Calculated properties

With r²SCAN, we obtain for Sr$_{7}$Ni in C2/c, no. 15 a J$_{s}$ of 0.014 T and a spin polarization at E$_{F}$ of -6 %.
With r2SCAN+U, we obtain for Fe$_{3}$O$_{2}$(BO$_{3}$) in P2/m, no. 10 a valence-band separation E$_{v1}$ − E$_{v2}$ within the VBM spin channel of 0.00 eV.
With r²SCAN, we obtain for Sr$_{2}$AlSi in P2$_{1}$/m, no. 11 an occupation n_3p per Al atom of 2.8, an E$_{F}$-referenced center of mass of the occupied Al 3p partial DOS of -1.50 eV, an occupation n_3p per Si atom of 3.7 and an E$_{F}$-referenced center of mass of the occupied Si 3p partial DOS of -1.85 eV.
With r2SCAN+U, we obtain for α-Sr$_{2}$VO$_{4}$ a critical temperature for antiferromagnetic order of 84 K, a T$_{ord}$ (mean field) of 226 K, a Curie–Weiss temperature of -281 K, a bandwidth of spin-wave excitations of 114 meV and a maximum magnon velocity v$_{max}$ of 47 km/s. In experiments on it, the Néel temperature is 8 K (K2NiF4 type, powder, muon spin rotation) and the Curie-Weiss temperature is 47 K (tetragonal, polycrystal, Curie-Weiss fit above 100 K, SQUID magnetometry).
With r²SCAN, we obtain for Ca$_{4}$Pd$_{3}$ in R$\bar{3}$m, no. 166 a plasma energy of 3.23 eV, a Fermi velocity v$_{F}$ (rms) of 4.81 ×10⁵ m/s, a resistivity–mean free path product (ρλ) of 23.4 ×10⁻¹⁶ Ω m², a smallest intraband plasma frequency of 3.18 eV, a largest principal value of ω$_{p}$ of 3.25 eV and a resistivity scaling figure of merit ρλ for the best axis of 23.2 ×10⁻¹⁶ Ω m².
Calculations on Rb6MnCl8 in Fm-3m with r2SCAN+U+rVV10 yield a nearest-neighbour bond length d(Mn–Cl) of 2.60 Å and a nearest-neighbour bond length d(Rb–Cl) of 3.21 Å.
With r²SCAN, we obtain for Au2Ga in P21/m an avg. Bader charge (Au) of -0.40 e and an avg. Bader charge (Ga) of 0.80 e.
With r²SCAN, we obtain for HfRh$_{8}$Sb$_{2}$ in Immm, no. 71 a cell volume per atom of 16.0 Å³/atom.